First-principles data

When interstitial O at the asymmetric 35.4° grain boundary (1 -4 1)/(-11 -4 5) (Σ27) in bcc Mo (site ranked 36 of 87 from the most stable by a learned potential, 0.79 solute atoms per nm²) is calculated with DFT-r2SCAN, the nearest-neighbor O-Mo distance (shortest) is 1.92 angstrom, the Bader charge on the oxygen solute is -1.21 e and the Voronoi volume of the oxygen solute atom is 13.0 Å^3.